Relaxed structures from a DFT study of the reaction O-H* + Sn(NMe2)4 → O-Sn(NMe2)3* + HNMe2 (first ligand exchange) on hydroxylated β-Ga2O3(010), with 5.8 terminal OH and 5.8 bridging OH per nm²

They can include metastable forms, forms that only their symmetry keeps from distorting, and reference structures, such as a clean host or a free molecule. Many lattices were held, and may come from another functional. Learned potentials proposed many of the starting structures, and made any amorphous part.

A slab (6 C, 48 Ga, 49 H, 3 N, 88 O and 1 Sn atoms), relaxed in r2SCAN+rVV10 with the first 64 atoms held:
195
Lattice="11.595 0 0 -2.9132 11.8541 0 0 0 30" pbc="T T F"
H 0.086 2.013 6
H 5.876 2.017 6.003
H 3.481 5.823 6.08
H 9.279 5.826 6.08
H 0.776 6.104 6.14
H 6.575 6.106 6.142
H 3.143 9.469 6.338
H 8.938 9.467 6.337
O 2.661 6.245 6.365
O 8.458 6.245 6.366
O -0.102 5.953 6.536
O 5.697 5.956 6.537
O 2.764 10.25 6.752
O 8.56 10.249 6.75
O -0.211 1.915 6.909
O 5.583 1.913 6.912
H -0.789 7.461 7.335
H 5.008 7.463 7.335
H 4.661 0.448 7.402
H 10.461 0.448 7.402
H -1.98 11.414 7.382
H 3.818 11.414 7.382
H 4.384 3.201 7.571
H 10.173 3.206 7.567
Ga 0.117 4.928 8.009
Ga 5.914 4.929 8.009
Ga 2.827 6.977 7.999
Ga 8.624 6.977 8
O 1.466 0.061 8.066
O 7.263 0.061 8.067
O -1.32 7.886 8.054
O 4.477 7.888 8.054
O 1.3 11.826 8.139
O 7.098 11.827 8.137
O 1.547 3.789 8.156
O 7.344 3.789 8.156
O 4.306 3.982 8.152
O 10.102 3.982 8.155
O 1.374 8.075 8.207
O 7.172 8.075 8.207
Ga 1.709 9.922 8.244
Ga 7.506 9.922 8.243
Ga 1.116 1.959 8.26
Ga 6.912 1.959 8.261
Ga 2.921 4.041 9.534
Ga 8.717 4.042 9.535
Ga 4.236 1.048 9.645
Ga 10.034 1.049 9.644
O 2.686 2.036 9.598
O 8.483 2.036 9.598
O 0.06 5.902 9.586
O 5.857 5.903 9.587
O 2.857 5.961 9.554
O 8.654 5.961 9.555
Ga -0.029 7.827 9.558
Ga 5.768 7.827 9.558
O 0.17 9.835 9.603
O 5.967 9.835 9.604
Ga -1.381 10.825 9.586
Ga 4.416 10.825 9.586
O 2.834 9.941 9.747
O 8.632 9.941 9.747
O 0.026 1.931 9.768
O 5.823 1.93 9.769
O -1.295 7.891 11.046
O 4.503 7.888 11.047
O 1.544 3.849 11.138
O 7.344 3.85 11.137
O 4.149 3.974 11.055
O 9.948 3.968 11.055
Ga -0.037 4.838 11.076
Ga 5.762 4.84 11.08
Ga 2.897 7.002 11.082
Ga 8.694 7.005 11.079
O 1.325 8.014 11.146
O 7.123 8.015 11.148
O 4.275 0.044 11.19
O 10.073 0.048 11.195
Ga 1.327 1.872 11.226
Ga 7.128 1.87 11.224
Ga 1.555 9.988 11.22
Ga 7.349 9.991 11.221
O -1.402 11.814 11.165
O 4.396 11.813 11.167
Ga 2.982 4.045 12.578
Ga 8.781 4.042 12.576
O 0.044 5.904 12.582
O 5.846 5.904 12.588
O 2.813 5.965 12.609
O 8.616 5.961 12.602
Ga -0.13 7.82 12.578
Ga 5.665 7.822 12.582
Ga 4.354 1.07 12.73
Ga 10.151 1.062 12.745
O 5.97 1.932 12.746
O 2.77 2.059 12.669
O 8.569 2.057 12.677
O 0.096 9.8 12.667
O 5.894 9.803 12.665
Ga -1.474 10.817 12.728
Ga 4.322 10.817 12.732
O 0.172 1.928 12.756
O 2.715 9.926 12.76
O 8.51 9.935 12.762
O 4.284 4.003 14.014
O 10.087 4.003 14.023
O -1.418 7.853 14.04
O 4.383 7.856 14.046
Ga 0.082 4.893 14.107
Ga 5.87 4.894 14.116
O 4.266 0.023 14.246
O 1.641 3.914 14.186
O 7.44 3.92 14.182
Ga 2.802 6.954 14.167
Ga 8.595 6.951 14.155
O 1.24 7.944 14.187
O 7.039 7.941 14.186
Ga 1.448 9.952 14.248
O 10.065 0.029 14.274
Ga 1.412 1.908 14.275
Ga 7.204 1.907 14.272
Ga 7.249 9.953 14.252
O -1.433 11.831 14.291
O 4.354 11.829 14.296
Ga 9 4 15.543
O 5.81 2.021 15.63
Ga 3.224 3.992 15.562
O 0.108 5.947 15.642
Ga -0.305 7.839 15.557
Ga 5.501 7.844 15.565
O 0.049 9.689 15.631
O 5.855 9.697 15.612
O 0.014 1.983 15.656
O 2.768 2.156 15.667
O 8.568 2.164 15.672
O 2.859 5.89 15.71
O 5.892 5.941 15.655
O 8.645 5.892 15.707
Ga 4.231 1.025 15.802
Ga 10.005 1.031 15.836
O 2.72 9.909 15.782
O 8.559 9.891 15.779
Ga -1.38 10.807 15.834
Ga 4.392 10.789 15.84
H 5.65 2.852 16.142
H -0.051 2.767 16.236
H -0.352 5.451 16.366
H 5.452 5.45 16.394
H 3.379 6.393 16.406
H 9.188 6.406 16.385
H 2.171 10.313 16.497
H 8.009 10.315 16.483
O 4.532 4.031 16.898
O 10.339 4.056 16.89
O -1.384 7.509 17.045
O 4.432 7.539 17.055
O 4.311 0.031 17.289
O 7.344 11.846 17.309
H -1.822 8.288 17.403
H 4.07 8.325 17.476
O 4.592 11.457 17.506
O -1.368 11.611 17.481
H 0.646 0.04 17.725
H 4.337 3.49 17.719
H 6.475 11.673 17.719
H 10.057 4.015 17.808
H 3.762 11.826 17.834
H 6.115 1.704 18.095
H 0.101 2.196 18.336
H 1.576 3.184 18.453
H 0.378 9.228 18.748
Sn 3.2 0.634 18.882
C 5.848 2.228 19.012
C 0.872 2.573 19.03
H 6.306 3.227 18.953
N 4.399 2.364 19.133
H 2.603 10.243 19.384
H -1.075 9.819 19.584
N 1.561 1.521 19.743
H 0.362 3.243 19.743
C 0 9.652 19.697
H 11.486 0.164 19.795
H 6.314 1.714 19.868
H 4.512 4.213 20.13
N 0.672 10.881 20.096
C 4.098 3.208 20.291
C 2.094 10.634 20.286
C 0.638 0.652 20.448
H 3.023 3.286 20.445
H 0.142 8.888 20.474
H 2.609 11.55 20.593
H -1.725 11.734 20.991
H 2.237 9.893 21.084
H 0.074 1.241 21.187
H 4.541 2.814 21.22

A slab (6 C, 48 Ga, 49 H, 3 N, 88 O and 1 Sn atoms), relaxed in r2SCAN+rVV10 with the first 64 atoms held:
195
Lattice="11.595 0 0 -2.9132 11.8541 0 0 0 30" pbc="T T F"
H 0.086 2.013 6
H 5.876 2.017 6.003
H 3.481 5.823 6.08
H 9.279 5.826 6.08
H 0.776 6.104 6.14
H 6.575 6.106 6.142
H 3.143 9.469 6.338
H 8.938 9.467 6.337
O 2.661 6.245 6.366
O 8.458 6.245 6.366
O -0.102 5.953 6.536
O 5.697 5.956 6.538
O 8.56 10.249 6.75
O 2.764 10.25 6.752
O -0.211 1.915 6.909
O 5.583 1.913 6.912
H -0.789 7.461 7.334
H 5.008 7.463 7.335
H 4.661 0.448 7.402
H 10.461 0.448 7.402
H -1.98 11.414 7.382
H 3.818 11.414 7.382
H 4.384 3.201 7.571
H 10.173 3.206 7.567
Ga 0.117 4.928 8.009
Ga 5.914 4.929 8.009
Ga 2.827 6.977 7.999
Ga 8.624 6.977 8
O 1.466 0.061 8.066
O 7.262 0.062 8.067
O -1.32 7.886 8.054
O 4.476 7.888 8.054
O 1.3 11.826 8.138
O 7.098 11.827 8.137
O 1.547 3.789 8.156
O 7.344 3.789 8.156
O 4.306 3.982 8.152
O 10.102 3.982 8.155
O 1.374 8.075 8.206
O 7.172 8.075 8.206
Ga 1.709 9.922 8.244
Ga 7.506 9.922 8.244
Ga 1.116 1.959 8.26
Ga 6.912 1.959 8.261
Ga 2.921 4.041 9.534
Ga 8.717 4.042 9.535
Ga 4.236 1.048 9.644
Ga 10.034 1.049 9.644
O 2.686 2.036 9.598
O 8.483 2.036 9.598
O 0.06 5.902 9.586
O 5.857 5.903 9.587
O 2.857 5.961 9.554
O 8.654 5.961 9.554
Ga -0.03 7.827 9.558
Ga 5.768 7.827 9.558
O 0.17 9.834 9.603
O 5.967 9.835 9.604
Ga -1.381 10.825 9.586
Ga 4.416 10.825 9.586
O 2.834 9.941 9.747
O 8.632 9.941 9.747
O 0.026 1.931 9.768
O 5.823 1.93 9.769
O 1.544 3.849 11.127
O 4.156 3.971 11.052
O 9.938 3.979 11.078
Ga -0.04 4.838 11.077
Ga 5.763 4.855 11.1
Ga 2.911 7.007 11.075
Ga 8.694 7.003 11.081
O -1.29 7.886 11.05
O 4.518 7.886 11.067
O 1.33 8.007 11.147
O 4.279 0.043 11.189
O 10.065 0.044 11.19
Ga 1.323 1.872 11.221
Ga 7.125 1.888 11.219
O 7.346 3.864 11.152
O 7.124 8.008 11.151
Ga 1.55 9.985 11.213
Ga 7.349 9.981 11.219
O -1.4 11.816 11.159
O 4.394 11.826 11.154
Ga 2.979 4.036 12.563
Ga 8.78 4.065 12.626
O 0.038 5.888 12.594
O 5.84 5.897 12.624
O 2.827 5.953 12.588
O 8.62 5.984 12.621
Ga -0.119 7.809 12.577
Ga 5.678 7.814 12.633
Ga 4.353 1.076 12.722
Ga 10.136 1.068 12.73
O 0.152 1.938 12.74
O 5.959 1.957 12.745
O 2.766 2.052 12.657
O 8.557 2.074 12.675
O 0.102 9.8 12.652
O 5.898 9.803 12.66
O 2.717 9.931 12.749
Ga -1.477 10.806 12.711
Ga 4.328 10.809 12.7
O 8.511 9.927 12.751
O 4.294 3.956 14.018
O 1.602 3.865 14.148
O 9.996 4.007 14.12
Ga 0.019 4.838 14.102
Ga 2.847 6.946 14.136
O -1.377 7.882 14.062
O 4.424 7.858 14.095
O 10.058 0.027 14.248
Ga 7.22 1.928 14.231
Ga 5.84 4.926 14.187
Ga 8.615 7.012 14.151
O 1.291 7.962 14.182
O 7.052 7.975 14.212
Ga 1.448 9.973 14.22
Ga 7.221 9.952 14.24
O 4.368 11.843 14.234
O 4.275 0.048 14.252
Ga 1.4 1.891 14.254
O 7.404 3.942 14.252
O -1.419 11.835 14.259
Ga 3.169 3.988 15.495
Ga -0.194 7.852 15.536
O 2.76 5.804 15.617
O 0.101 5.944 15.582
O 0.076 9.728 15.593
O 5.814 9.749 15.646
O 0.062 1.931 15.683
O 5.909 1.933 15.721
O 8.564 2.13 15.668
O 2.8 2.162 15.672
Ga 8.855 4.016 15.73
O 5.775 5.957 15.716
O 8.701 5.985 15.732
O 8.542 9.94 15.723
Ga 10.025 1.031 15.804
Ga 4.253 1.051 15.81
Ga 5.471 7.886 15.761
O 2.71 9.956 15.801
Ga -1.387 10.808 15.803
Ga 4.375 10.855 15.792
H -0.121 2.79 16.144
H -0.287 5.439 16.334
H 9.347 6.416 16.337
H 3.206 6.463 16.299
H 6.483 1.552 16.42
H 8.013 10.345 16.449
H 2.15 10.435 16.467
H 3.228 8.38 16.683
O 10.48 3.986 16.796
O 3.832 7.626 16.789
O 4.368 4.078 17.038
H 8.295 7.796 17.137
O -1.027 7.567 17.169
O 4.413 0.03 17.317
O 10.186 0.019 17.314
O 4.371 11.833 17.34
O -1.223 11.486 17.477
H -1.226 8.385 17.637
H 0.915 0.151 17.725
H 10.371 3.839 17.737
Sn 5.843 5.509 17.69
H 0.595 11.719 17.655
H 6.388 11.732 17.688
H 4.1 3.567 17.814
N 7.611 4.316 17.812
N 6.289 7.646 17.782
H 3.513 11.728 17.781
H 6.357 2.608 17.982
C 7.67 8.093 17.967
H 7.678 9.187 18.026
H 9.123 5.782 18.241
H 8.063 2.31 18.329
C 7.246 3.029 18.449
H 5.413 9.405 18.544
H 2.931 5.458 18.563
C 8.563 4.989 18.733
C 5.505 8.346 18.82
H 8.106 7.724 18.905
H 4.508 7.933 18.921
H 9.271 4.25 19.13
H 7.033 3.153 19.518
N 4.823 5.18 19.473
C 3.411 5.535 19.54
H 8.069 5.414 19.615
H 6.027 8.296 19.784
H 3.241 6.56 19.908
H 2.893 4.854 20.233
H 6.499 5.113 20.756
C 5.455 5.431 20.754
H 5.415 6.487 21.071
H 4.942 4.845 21.53

A slab (6 C, 48 Ga, 49 H, 3 N, 88 O and 1 Sn atoms), relaxed in r2SCAN+rVV10 with the first 64 atoms held:
195
Lattice="11.595 0 0 -2.9132 11.8541 0 0 0 30" pbc="T T F"
H 0.086 2.013 6
H 5.876 2.017 6.003
H 3.481 5.823 6.08
H 9.279 5.826 6.08
H 0.776 6.104 6.14
H 6.575 6.106 6.142
H 3.143 9.469 6.338
H 8.938 9.467 6.337
O 2.661 6.245 6.366
O 8.458 6.245 6.366
O -0.102 5.953 6.536
O 5.697 5.956 6.538
O 8.56 10.249 6.75
O 2.764 10.25 6.752
O -0.211 1.915 6.909
O 5.583 1.913 6.912
H -0.789 7.461 7.334
H 5.008 7.463 7.335
H 4.661 0.448 7.402
H 10.461 0.448 7.402
H -1.98 11.414 7.382
H 3.818 11.414 7.382
H 4.384 3.201 7.571
H 10.173 3.206 7.567
Ga 0.117 4.928 8.009
Ga 5.914 4.929 8.009
Ga 2.827 6.977 7.999
Ga 8.624 6.977 8
O 1.466 0.061 8.066
O 7.262 0.062 8.067
O -1.32 7.886 8.054
O 4.476 7.888 8.054
O 1.3 11.826 8.138
O 7.098 11.827 8.137
O 1.547 3.789 8.156
O 7.344 3.789 8.156
O 4.306 3.982 8.152
O 10.102 3.982 8.155
O 1.374 8.075 8.206
O 7.172 8.075 8.206
Ga 1.709 9.922 8.244
Ga 7.506 9.922 8.244
Ga 1.116 1.959 8.26
Ga 6.912 1.959 8.261
Ga 2.921 4.041 9.534
Ga 8.717 4.042 9.535
Ga 4.236 1.048 9.644
Ga 10.034 1.049 9.644
O 2.686 2.036 9.598
O 8.483 2.036 9.598
O 0.06 5.902 9.586
O 5.857 5.903 9.587
O 2.857 5.961 9.554
O 8.654 5.961 9.554
Ga -0.03 7.827 9.558
Ga 5.768 7.827 9.558
O 0.17 9.834 9.603
O 5.967 9.835 9.604
Ga -1.381 10.825 9.586
Ga 4.416 10.825 9.586
O 2.834 9.941 9.747
O 8.632 9.941 9.747
O 0.026 1.931 9.768
O 5.823 1.93 9.769
O 1.544 3.858 11.135
O 4.134 3.983 11.082
O 9.928 3.978 11.084
Ga -0.047 4.833 11.081
Ga 5.751 4.843 11.089
Ga 2.906 6.993 11.083
Ga 8.7 6.997 11.08
O -1.289 7.883 11.054
O 4.51 7.889 11.057
O 1.329 7.999 11.137
O 7.128 8.007 11.141
O 4.395 11.831 11.15
O 4.285 0.042 11.192
O 10.07 0.048 11.192
Ga 1.33 1.883 11.226
Ga 7.117 1.891 11.225
O 7.336 3.858 11.151
Ga 1.554 9.982 11.208
Ga 7.356 9.99 11.212
O -1.395 11.821 11.155
Ga 2.956 4.05 12.623
Ga 8.767 4.058 12.642
O 0.027 5.873 12.604
O 5.818 5.892 12.61
O 2.833 5.986 12.629
O 8.595 5.975 12.612
Ga -0.1 7.791 12.57
Ga 5.697 7.813 12.575
O 0.112 9.787 12.645
O 5.916 9.801 12.644
Ga 4.345 1.073 12.73
Ga 10.146 1.082 12.727
O 0.158 1.95 12.746
O 2.763 2.051 12.661
O 8.557 2.068 12.671
O 2.741 9.896 12.725
O 8.534 9.925 12.736
Ga -1.455 10.808 12.702
Ga 4.337 10.802 12.684
O 5.947 1.967 12.762
O 4.169 4.034 14.128
O 9.953 4.057 14.15
Ga -0.008 4.841 14.137
Ga 5.79 4.86 14.14
O -1.343 7.83 14.065
O 4.472 7.896 14.097
O 10.073 0.043 14.246
Ga 7.236 1.916 14.236
O 1.584 3.889 14.162
O 7.371 3.907 14.245
Ga 2.883 7.005 14.159
Ga 8.654 6.955 14.158
O 1.302 7.96 14.162
O 7.118 7.987 14.167
Ga 1.47 9.939 14.201
Ga 7.273 9.99 14.216
O 4.366 11.828 14.221
O 1.388 11.85 14.231
Ga 1.406 1.891 14.269
O -1.425 11.816 14.258
Ga -0.192 7.843 15.548
Ga 5.705 7.841 15.533
O 2.815 2.081 15.616
O 5.93 5.95 15.611
O 0.248 5.955 15.616
O 0.094 9.709 15.599
O 5.866 9.74 15.597
O 0.053 1.947 15.683
O 8.551 2.122 15.661
Ga 3.013 3.99 15.696
O 2.777 9.813 15.736
O 8.554 9.908 15.746
Ga 4.388 10.792 15.749
Ga 4.208 0.942 15.817
Ga 10.024 1.046 15.814
O 5.887 1.863 15.763
Ga 8.836 4.028 15.817
O 8.734 6.022 15.765
O 3.124 6.085 15.774
Ga -1.377 10.794 15.803
H -0.17 2.805 16.153
H 0.715 5.395 16.323
H 6.47 1.402 16.419
H 2.415 6.253 16.407
H 9.359 6.511 16.366
H 2.219 10.209 16.446
H 5.202 3.178 16.466
H 8.019 10.347 16.452
O 10.373 3.786 16.913
O 4.604 3.858 16.871
O 1.727 4.408 17.038
O -1.144 7.573 17.131
H -0.875 4.613 17.259
O 1.527 11.775 17.31
O 4.328 11.8 17.283
O 7.256 11.829 17.287
H 1.361 3.623 17.459
H 7.822 7.937 17.528
H -1.413 8.403 17.541
O -1.216 11.466 17.478
Sn 5.754 5.405 17.569
N 5.723 7.627 17.568
H 0.931 0.148 17.721
N 7.631 4.361 17.724
H 0.639 11.623 17.69
H 3.463 11.672 17.711
H 6.374 11.742 17.681
H 3.626 7.805 17.812
H 6.863 9.366 17.95
H 6.586 2.509 17.973
C 6.946 8.282 18.082
H 4.551 9.307 18.072
H 8.831 6.081 18.201
C 4.546 8.221 18.227
H 8.291 2.491 18.444
C 7.375 3.09 18.442
C 8.484 5.153 18.652
H 3.576 3.663 18.935
H 9.356 4.558 18.932
H 7.096 8.078 19.148
H 4.552 8.035 19.304
N 4.844 5.276 19.398
H 7.076 3.283 19.481
H 7.938 5.389 19.575
C 4.058 4.122 19.795
H 4.659 3.355 20.313
H 6.065 6.764 20.269
H 3.271 4.446 20.493
C 5.43 5.922 20.553
H 6.046 5.234 21.159
H 4.642 6.313 21.218

A slab (6 C, 48 Ga, 49 H, 3 N, 88 O and 1 Sn atoms), relaxed in r2SCAN+rVV10 with the first 64 atoms held:
195
Lattice="11.595 0 0 -2.9132 11.8541 0 0 0 30" pbc="T T F"
H 0.086 2.013 6
H 5.876 2.017 6.003
H 3.481 5.823 6.08
H 9.279 5.826 6.08
H 0.776 6.104 6.14
H 6.575 6.106 6.142
H 3.143 9.469 6.338
H 8.938 9.467 6.337
O 2.661 6.245 6.366
O 8.458 6.245 6.366
O -0.102 5.953 6.536
O 5.697 5.956 6.538
O 8.56 10.249 6.75
O 2.764 10.25 6.752
O -0.211 1.915 6.909
O 5.583 1.913 6.912
H -0.789 7.461 7.334
H 5.008 7.463 7.335
H 4.661 0.448 7.402
H 10.461 0.448 7.402
H -1.98 11.414 7.382
H 3.818 11.414 7.382
H 4.384 3.201 7.571
H 10.173 3.206 7.567
Ga 0.117 4.928 8.009
Ga 5.914 4.929 8.009
Ga 2.827 6.977 7.999
Ga 8.624 6.977 8
O 1.466 0.061 8.066
O 7.262 0.062 8.067
O -1.32 7.886 8.054
O 4.476 7.888 8.054
O 1.3 11.826 8.138
O 7.098 11.827 8.137
O 1.547 3.789 8.156
O 7.344 3.789 8.156
O 4.306 3.982 8.152
O 10.102 3.982 8.155
O 1.374 8.075 8.206
O 7.172 8.075 8.206
Ga 1.709 9.922 8.244
Ga 7.506 9.922 8.244
Ga 1.116 1.959 8.26
Ga 6.912 1.959 8.261
Ga 2.921 4.041 9.534
Ga 8.717 4.042 9.535
Ga 4.236 1.048 9.644
Ga 10.034 1.049 9.644
O 2.686 2.036 9.598
O 8.483 2.036 9.598
O 0.06 5.902 9.586
O 5.857 5.903 9.587
O 2.857 5.961 9.554
O 8.654 5.961 9.554
Ga -0.03 7.827 9.558
Ga 5.768 7.827 9.558
O 0.17 9.834 9.603
O 5.967 9.835 9.604
Ga -1.381 10.825 9.586
Ga 4.416 10.825 9.586
O 2.834 9.941 9.747
O 8.632 9.941 9.747
O 0.026 1.931 9.768
O 5.823 1.93 9.769
O -1.294 7.886 11.049
O 4.504 7.896 11.045
O 7.344 3.844 11.145
O 1.543 3.851 11.137
O 4.151 3.967 11.052
O 9.95 3.972 11.058
Ga -0.036 4.847 11.088
Ga 5.763 4.833 11.072
Ga 2.899 7.01 11.073
Ga 8.694 6.998 11.081
O 1.326 8.016 11.148
O 7.124 8.013 11.144
O 10.076 0.043 11.193
O 4.275 0.051 11.197
Ga 1.324 1.876 11.223
Ga 7.126 1.869 11.233
Ga 1.554 9.993 11.222
Ga 7.348 9.986 11.218
O -1.406 11.819 11.159
O 4.396 11.811 11.169
Ga 2.982 4.048 12.573
Ga 8.794 4.031 12.589
O 0.046 5.901 12.605
O 5.847 5.903 12.572
O 2.816 5.967 12.593
O 8.618 5.953 12.603
Ga -0.129 7.82 12.583
Ga 5.665 7.82 12.579
Ga 4.356 1.073 12.743
Ga 10.15 1.051 12.743
O 8.574 2.047 12.677
O 2.769 2.059 12.663
O 0.097 9.804 12.662
O 5.89 9.805 12.667
Ga -1.479 10.81 12.712
Ga 4.317 10.821 12.74
O 0.162 1.937 12.761
O 5.981 1.919 12.771
O 2.706 9.938 12.764
O 8.506 9.928 12.758
O 4.3 3.992 14.001
O 10.1 3.981 14.035
O -1.42 7.874 14.037
O 4.37 7.861 14.035
Ga 0.081 4.891 14.143
Ga 5.891 4.883 14.089
Ga 2.784 6.963 14.141
Ga 8.596 6.968 14.14
Ga 1.423 1.917 14.247
O 1.649 3.915 14.172
O 7.45 3.899 14.197
O 7.029 7.942 14.163
O 1.227 7.952 14.193
Ga 7.232 9.938 14.245
O 4.267 0.048 14.273
O 10.086 0.02 14.276
Ga 7.228 1.888 14.297
Ga 1.435 9.972 14.251
O -1.425 11.834 14.257
O 4.378 11.814 14.313
Ga 3.237 4.005 15.545
Ga 9.014 4.015 15.571
O 5.907 5.942 15.619
Ga -0.309 7.844 15.561
Ga 5.472 7.826 15.556
O 0.035 9.71 15.633
O 5.857 9.667 15.64
O 5.849 1.979 15.701
O 2.785 2.171 15.655
O 8.629 2.161 15.66
O 0.078 5.94 15.681
O 2.831 5.89 15.678
O 8.639 5.918 15.679
Ga 4.232 1.046 15.84
Ga 10.056 1.028 15.835
O 0.106 1.974 15.773
O 2.711 9.926 15.757
O 8.538 9.868 15.783
Ga -1.417 10.811 15.802
Ga 4.391 10.761 15.864
H 5.764 2.775 16.268
H 5.414 5.378 16.287
H 3.383 6.438 16.332
H -0.446 5.445 16.381
H 9.172 6.408 16.372
H 0.683 1.602 16.475
H 2.178 10.326 16.486
H 7.98 10.302 16.474
O 4.576 4.067 16.867
O 10.115 4.293 17.05
O 4.265 7.595 16.961
O -1.389 7.577 17.055
O 4.383 0.005 17.318
H 10.597 3.502 17.31
H -1.9 8.361 17.284
O -1.424 11.82 17.326
O 7.318 11.845 17.323
O 4.605 11.525 17.487
H 4.35 4.513 17.739
H 7.47 7.532 17.68
H 0.59 11.749 17.715
H 6.416 11.718 17.685
H 6.713 0.105 17.796
H -2.287 11.736 17.763
H 1.957 8.707 17.962
H 2.02 5.717 18.365
H 7.02 5.997 18.448
C 7.323 7.029 18.656
H 6.952 9.648 18.812
Sn 4.442 7.422 18.907
C 1.828 8.843 19.04
H 2.286 4.128 19.105
H 8.306 6.996 19.143
C 2.506 5.2 19.201
N 3.957 5.409 19.164
H 1.442 9.859 19.197
H 1.059 8.132 19.386
N 6.356 7.709 19.508
N 3.103 8.686 19.722
C 6.754 9.093 19.745
H 2.043 5.552 20.136
H 4.481 3.636 20.162
C 4.617 4.72 20.272
H 5.689 4.931 20.269
H 7.674 9.11 20.345
H 5.979 9.634 20.293
C 2.99 8.768 21.165
H 4.215 5.007 21.257
H 2.626 9.764 21.454
H 2.29 8.028 21.591
H 3.965 8.624 21.641
